Calculated properties

At the r2SCAN+U level, LiV4O5 [I4/m, tetragonal] shows a formation energy per atom of -2.28 eV per atom.
According to r2SCAN+rVV10, Nd2GeS [P4/mmm, tetragonal] has a formation energy per atom of -1.73 eV per atom.
According to r2SCAN+rVV10, Ba3CoO5 [I4/mcm, tetragonal] has a formation energy per atom of -2.47 eV per atom.
According to r2SCAN, Cs2Sn2Te3 [I213, cubic] has a formation energy per atom of -0.69 eV per atom.
According to r2SCAN, K2COS2·2H2O [P1, triclinic] has a formation energy per atom of -1.06 eV per atom.
At the r2SCAN level, ZrIr3B4 [P63/m, hexagonal] shows a formation energy per atom of -0.57 eV per atom.
At the r2SCAN+rVV10 level, ZrBrCl [P21/m, monoclinic] shows a formation energy per atom of -1.75 eV per atom.
According to r2SCAN, Ce2Rh3Ge5 [Ibam] has a formation energy per atom of -0.86 eV per atom.